Simulation summary

CBrAs [R3m, no. 160], ε_biax = -1.5% in the (0001) plane, all other strains zero
functional: LDA
remark: doubtful
electron band mass: 0.75 m_0